First-principles data

formula  system  functional  remark  result
bare α-Al2O3(0001)  F atom (bonded to W, and to Al of the surface; F-W 2.09 Å, F-surface Al 1.80 Å) of intact adsorbed WF6, coverage 0.73 per nm²  HSE06 ΔSCF on r²SCAN+rVV10 geometries  its lab check passed, but had no case like this; partly dissociated, with a bond stretched by over 18%; at best metastable, as a reacted form is lower; a bond of the surface opens  EB(F 1s) (adsorbate-free surface E_vac = 0, calibrated to one experimental line) 691.64 eV
amorphous SiO2 bearing 4.1 OH groups per square nanometer  F atom (bonded to Si of the surface; accepting an H bond from O) of reacted XeF2 (split into FXe (on O) and F (on Si)), coverage 0.69 per nm²  HSE06 ΔSCF on r²SCAN+rVV10 geometries  its lab check passed, but had no case like this; one small patch, and a learned potential made the glass; the surface is metastable, as it has a lower form; other products may be lower  EB(F 1s) (adsorbate-free surface E_vac = 0, calibrated to one experimental line) 693.01 eV
clean (-111)-oriented monoclinic HfO2 surface  F atom (bonded to Hf of the surface) of reacted XeF2 (split into Xe (on Hf) and 2 × F (on Hf)), coverage 0.76 per nm²  PBEsol ΔSCF on r²SCAN+rVV10 geometries  its lab check passed, but had no case like this; other products may be lower  EB(F 1s) (adsorbate-free surface E_vac = 0, calibrated to one experimental line) 689.00 eV
hydrogen-passivated Si(100)-2×1 surface with a single H on every dimer atom  F atom (bonded to Ta; F-Ta 1.87 Å; one of 4 alike) of intact adsorbed TaF5, coverage 0.85 per nm²  PBEsol ΔSCF on r²SCAN+rVV10 geometries  its lab check passed, but had no case like this; less sure, as electrons probably drifted into a level that the hole pulls down  EB(F 1s) (adsorbate-free surface E_vac = 0, calibrated to one experimental line) 690.54 eV
Mo(110)-(2×1)-O (θ = 1/2, 3-fold hollow sites)  F atom (bonded to C; one of 3 alike) of intact adsorbed CF3COOH, coverage 0.89 per nm²  r²SCAN ΔSCF on r²SCAN+rVV10 geometries  its lab check passed, but had no case like this; at best metastable, as a reacted form is lower  F 1s core-level binding energy relative to EF (calibrated against one experimental peak) 688.27 eV
amorphous InGaZnO4 bearing 6.9 OH groups per square nanometer  F atom (in F4HOW; bonded to W; accepting an H bond from O; one of 4 alike) of the adsorbed product of the step O-WF5* + H2O → O-WF4(OH)* + HF (earlier: WF6 binds at O-H and loses F as HF), coverage 0.86 per nm²  PBEsol ΔSCF on r²SCAN+rVV10 geometries  its lab check passed, but had no case like this; one small patch, and a learned potential made the glass; the surface is metastable, as it has a lower form; the product may have lower forms  EB(F 1s) (adsorbate-free surface E_vac = 0, calibrated to one experimental line) 689.83 eV
hydroxylated monoclinic ZrO2(-111), with 4.5 bridging OH per nm²  F atom (bonded to Zr of the surface; one of 2 alike) of reacted XeF2 (split into Xe (with no bond to the surface) and 2 × F (on Zr)), coverage 0.75 per nm²  HSE06 ΔSCF on r²SCAN+rVV10 geometries  its lab check passed, but had no case like this; other products may be lower  EB(F 1s) (adsorbate-free surface E_vac = 0, calibrated to one experimental line) 688.15 eV
bare Ir(111) surface  F atom (bonded to C) of intact adsorbed CF, coverage 0.98 per nm²  RPBE ΔSCF on r²SCAN+rVV10 geometries  its lab check passed, but had no case like this  F 1s core-level binding energy relative to EF (calibrated against one experimental peak) 685.72 eV
clean CoSi2(111) surface with Si–Co–Si trilayer termination  F atom (bonded to Si of the surface; one of 3 alike) of reacted NF3 (split into N (on Co and Si) and 3 × F (on Si)), coverage 0.91 per nm²  PBEsol ΔSCF on r²SCAN+rVV10 geometries  its lab check passed, but had no case like this; other products may be lower  F 1s core-level binding energy relative to EF (calibrated against one experimental peak) 684.85 eV
bare RuAl (110) substrate  F atom (in C2H6FSi; bonded to Si, and to Ru of the surface) of reacted SiMe3F (split into C2H6FSi (on Ru) and CH3 (on Ru)), coverage 1.00 per nm²  PBEsol ΔSCF on r²SCAN+rVV10 geometries  its lab check passed, but had no case like this; other products may be lower  F 1s core-level binding energy relative to EF (calibrated against one experimental peak) 685.14 eV
bare Ru(0001)  F atom (in F5W; bonded to W) of the adsorbed product of the step WF6 → WF5* + F*, coverage 0.99 per nm²  PBEsol ΔSCF on r²SCAN+rVV10 geometries  its lab check passed, but had no case like this; the product may have lower forms  F 1s core-level binding energy relative to EF (calibrated against one experimental peak) 684.41 eV